crystal  case  theory  remark  classical capture barrier from the configuration-coordinate curves (hole capture at charge -2) [eV]  Marcus capture barrier (hole capture at charge -2) [eV]
monoclinic HfO2  Hf-site Cd, overall spin moment 1 μB when the defect charge is -1, 0 μB when it is -2  r2SCAN  one charge is never the lowest (negative U); the host also self-traps holes; from an extrapolated curve; such barriers missed their lab check, and real ones can be far lower  0.01  0.02